DFT results

Within SevenNet-0 (machine-learned potential), a neutral potassium monovacancy in tetragonal K$_2$UO$_4$ (potassium uranate) (space group I4/mmm, No. 139) (35-atom cell, chemical potentials of the pure elements) is found to have an E$_f$ of 2.9 eV.
Within HSE06, a neutral Si vacancy in Sr5Si2As (space group I4/mcm) (32-atom cell, from the pure elements) (remark: doubtful: it includes the strain energy of another functional's geometry) is found to have an E$_f$ of 2.2 eV.
Within r2SCAN, a neutral chlorine monovacancy in trigonal TlMnVCl$_6$ (space group P312, No. 149) (27-atom cell, chemical potentials of the pure elements) (remark: doubtful: the reference from which the result counts may be unsound) is found to have an E$_f$ of 1.7 eV.
A neutral carbon monovacancy (next to 3 Hf and 3 Mo) in trigonal Hf$_3$MoC$_2$Si$_2$ (space group P3m1, No. 156) (32-atom cell, chemical potentials of the pure elements) was studied in PET-OMat-S (machine-learned potential), where its E$_f$ equals 1.8 eV.
Within r²SCAN+rVV10, a neutral cobalt monovacancy (next to 11 Co and 1 Ge) in tetragonal Co$_8$Ge (space group I4/mmm, No. 139) (in the germanium-rich limit, using a cell of 27 atoms) is found to have an E$_f$ of 1.7 eV.
Within PBEsol, a neutral zinc-on-molybdenum antisite in trigonal Mo$_2$Zn$_9$Al$_3$ (space group P$\bar{3}$m1, No. 164) (42-atom cell, chemical potentials of the pure elements) is found to have an E$_f$ of 2.3 eV.
A neutral indium-on-aluminum antisite in trigonal InAlAsSb (space group P3m1, No. 156) (36-atom cell, chemical potentials of the pure elements) was studied in r2SCAN, where its E$_f$ equals 0.3 eV.
A neutral platinum monovacancy in C15 PuPt$_2$ (in the platinum-rich limit, using a cell of 24 atoms) was studied in LDA (remark: doubtful: it includes the strain energy of another functional's geometry), where its E$_f$ equals 2.5 eV.
A neutral silver monovacancy (site 4 of 5) in tetragonal Ag$_{12}$CuIn$_3$ (space group P4/mmm, No. 123) (32-atom cell, chemical potentials of the pure elements) was studied in HSE06 (remark: doubtful: it includes the strain energy of another functional's geometry), where its E$_f$ equals 0.6 eV.
Within SevenNet-l3i5 (machine-learned potential), a neutral titanium-on-nickel antisite in tetragonal Zr$_2$TiNi$_4$Sb$_4$ (space group I$\bar{4}$2m, No. 121) (33-atom cell, chemical potentials of the pure elements) is found to have an E$_f$ of -0.6 eV.
Within PBEsol, a neutral hafnium-on-tellurium antisite in triclinic Hf$_3$Te (space group P1, No. 1) (in the hafnium-rich limit, using a cell of 32 atoms) is found to have an E$_f$ of 0.7 eV.
A neutral W interstitial in W4C3 (space group R-3m) (28-atom cell, C-rich) was studied in r2SCAN (remark: doubtful), where its E$_f$ equals 10.4 eV.
The neutral helium interstitial in hexagonal SrCuP (space group P$\bar{6}$m2, No. 187) (24-atom cell, chemical potentials of the pure elements) was studied in r2SCAN, where its E$_f$ equals 1.0 eV.
Within HSE06, a neutral phosphorus-on-rhodium antisite (site 2 of 2) in trigonal LaRh$_2$P$_2$ (space group P3$_2$21, No. 154) (30-atom cell, chemical potentials of the pure elements) (remark: doubtful: it includes the strain energy of another functional's geometry) is found to have an E$_f$ of 2.9 eV.
Within r²SCAN+rVV10, a neutral germanium monovacancy (5-fold site) in tetragonal Ca$_2$Cu$_4$ZnGe$_3$ (space group P$\bar{4}$m2, No. 115) (30-atom cell, chemical potentials of the pure elements) is found to have an E$_f$ of 2.0 eV.
Within r2SCAN, a neutral platinum-on-silicon antisite in tetragonal PtGaSi (space group P4/nmm, No. 129) (24-atom cell, chemical potentials of the pure elements) is found to have an E$_f$ of 0.9 eV.
Within r2SCAN, a neutral nitrogen monovacancy (site 4 of 5) in trigonal TaNb$_3$VN$_5$ (space group P3m1, No. 156) (40-atom cell, chemical potentials of the pure elements) is found to have an E$_f$ of 4.8 eV.
Within LDA, a neutral calcium monovacancy in hexagonal CaC$_6$ (space group P6$_3$/mmc, No. 194) (in the calcium-rich limit, using a cell of 42 atoms) (remark: doubtful: it includes the strain energy of another functional's geometry) is found to have an E$_f$ of 1.2 eV.
Within r2SCAN, a neutral O interstitial in BaAg2F8 (space group I422) (33-atom cell, from the pure elements) is found to have an E$_f$ of 1.7 eV.
Within HSE06, a neutral Nb vacancy in Nb2GaC (space group R-3m) (28-atom cell, from the pure elements) (remark: doubtful: it includes the strain energy of another functional's geometry) is found to have an E$_f$ of 3.0 eV.
A neutral gold-on-gallium antisite (site 1 of 2) in tetragonal Sc$_4$AuGa$_3$ (space group P4/mmm, No. 123) (32-atom cell, chemical potentials of the pure elements) was studied in OFR2 (remark: doubtful: it includes the strain energy of another functional's geometry), where its E$_f$ equals -0.5 eV.
A neutral zinc monovacancy in gunningite (H$_2$ZnSO$_5$) (36-atom cell, chemical potentials of the pure elements) was studied in r2SCAN, where its E$_f$ equals 7.3 eV.
Within PBEsol, the neutral oxygen interstitial in tetragonal VGe$_2$ (vanadium digermanide) (space group I4/mmm, No. 139) (in the vanadium-rich limit, using a cell of 27 atoms) is found to have an E$_f$ of 1.8 eV.
A neutral antimony monovacancy (site 2 of 3) in rhombohedral Ga$_6$AsSb$_5$ (space group R3, No. 146) (24-atom cell, chemical potentials of the pure elements) was studied in AM05 (remark: doubtful: it includes the strain energy of another functional's geometry), where its E$_f$ equals 2.4 eV.
A neutral Y-on-Au antisite in YRhAu2 (space group I4/mmm) (36-atom cell, from the pure elements) was studied in r²SCAN+SOC (remark: doubtful: it includes the strain energy of another functional's geometry), where its E$_f$ equals -0.2 eV.
Within r²SCAN+SOC, a neutral Pt vacancy (site 2 of 3) in La2Pt4AlGe3 (space group P-4m2) (30-atom cell, from the pure elements) (remark: doubtful: it includes the strain energy of another functional's geometry) is found to have an E$_f$ of 1.3 eV.
Within r²SCAN+D3(BJ)-ATM, a neutral tungsten monovacancy in orthorhombic WMoS$_3$Se (space group Imm2, No. 44) (24-atom cell, chemical potentials of the pure elements) is found to have an E$_f$ of 5.3 eV.
Within r²SCAN+rVV10, neutral interstitial manganese in trigonal InMnVF$_6$ (space group P312, No. 149) (27-atom cell, chemical potentials of the pure elements) (remark: doubtful: it includes the strain energy of another functional's geometry) is found to have an E$_f$ of -0.1 eV.
A neutral tellurium monovacancy (site 3 of 5) in a sheet of HfTe$_5$ (hafnium pentatelluride) (in the hafnium-rich limit, using a cell of 30 atoms) was studied in HSE06, where its E$_f$ equals 0.5 eV.
A neutral oxygen monovacancy (site 8 of 10) in triclinic Ta$_3$NbO$_{10}$ (space group P1, No. 1) (28-atom cell, chemical potentials of the pure elements) was studied in r2SCAN, where its E$_f$ equals 6.6 eV.
Within PET-OMat-S (machine-learned potential), a neutral zirconium monovacancy (next to 2 Ge and 2 Si) in monoclinic Zr$_3$GeSi (space group C2/m, No. 12) (30-atom cell, chemical potentials of the pure elements) is found to have an E$_f$ of 2.8 eV.
A neutral palladium monovacancy (5-fold site) in tetragonal BaPd$_2$GeAs (space group I4/mmm, No. 139) (30-atom cell, chemical potentials of the pure elements) was studied in SevenNet-0 (machine-learned potential), where its E$_f$ equals 1.2 eV.